Calculated properties

Crystal  Symmetry  Functional  Density of states within about 0.4 eV of the Fermi level [states/eV per atom]
rhombohedral ordered NiGe0.25Si0.75  R3  DFT (LDA)  0.395